DFT results

SrEu3O4 (Pm-3m), on the lattice of BaEu3O4; MACE-MPA-0 (machine-learned potential); GH 46.27 GPa; E_Hill 109.7 GPa; C11 106.8 GPa; C12 33.69 GPa; C44 54.19 GPa; polycrystalline Poisson's ratio ν (Hill average) 0.185
TiSi3C4 (P3m1, no. 156); PET-OMat-S (machine-learned potential); C44 71.62 GPa; polycrystalline Poisson's ratio ν (Hill average) 0.252; vL (polycrystal) 10.07 km s⁻¹; polycrystalline shear wave velocity 5.801 km s⁻¹; elastic Debye temperature θD 857.5 K
CoNb (Pm-3m, no. 221), uniaxially strained by -0.5% along [111]; MACE-MPA-0 (machine-learned potential); cell volume per atom 14.6 Å^3/atom
RuV3O8 (Cmmm); PET-OMat-S (machine-learned potential) (remark: doubtful: it relaxed to a cell whose proportions differ from the given one's by over 8%); B0 224 GPa
MgSnO3 (Pm-3m); HSE06@PBE; calculated minimum direct band gap 3.724 eV
W2GeSi3 (C2/m), +0.5% uniaxial strain along [100]; PBEsol; d_max from W to its first coordination shell 2.671 Å; mean ε_trans -0.084 %
ZnPbSe2 (P-6m2, no. 187); r2SCAN (remark: doubtful); effective mass of electrons 0.19 m0
MoRb2O4 (Fd-3m, no. 227); r2SCAN; calculated energy gap 4.90 eV
MoWO6 (P21/m, no. 11), under biaxial strain of +2.25% in the (001) plane, other dimensions fixed; LDA; hole eff. mass (directional harmonic avg.) 1.752 m0
rock-salt LiBr; r2SCAN; temperature of fusion (T_fus) 697.2 K; vs experiment: melting point 823 K
Rh2O3 (R-3c, no. 167), +2% isotropic strain within the (0001) plane; r2SCAN+D3(BJ); lowest Γ-point phonon frequency excluding acoustic modes (imaginary reported as negative) 201.0 cm⁻¹
In4B2As3Sb3 (C2); r2SCAN+rVV10 (remark: doubtful: it includes the strain energy of another functional's geometry); formation energy per atom 0.00 eV atom⁻¹